Calculated properties

## cubic wolfram [Pm-3n], A15 structure, (001)[010] shear, all other stress components relaxed
r²SCAN results
ρv² of the slowest elastic wave under 24.5% shear strain: 29.5 GPa

## orthorhombic hafnium disilicide [Cmcm], C49, cell axes c < a < b, [100] tensile loading with transverse stresses relaxed to zero
r²SCAN results
minimum eigenvalue of the acoustic tensor at 7.5% tensile strain: 62.4 GPa
minimum eigenvalue of the acoustic tensor at 10% tensile strain: 27.3 GPa

## Ru [Fm-3m], under a constant hydrostatic tension of 2 GPa, in tension along [100], other stresses relaxed, stress and strain counted from the hydrostatic state
r²SCAN results
minimum eigenvalue of the acoustic tensor at 5% tensile strain: 120.8 GPa

## hexagonal beryllia [P63mc], hexagonal wurtzite, shear plane (10-10), shear direction [-12-10], cell otherwise free to deform
r²SCAN results
ρv² of the slowest elastic wave under 24.5% shear strain: 33.4 GPa

## cubic table salt [Fm-3m], [100] tensile deformation with full transverse and shear relaxation
r²SCAN results
minimum eigenvalue of the acoustic tensor at 9.4% tensile strain: 8.4 GPa
minimum eigenvalue of the acoustic tensor at 10% tensile strain: 7.5 GPa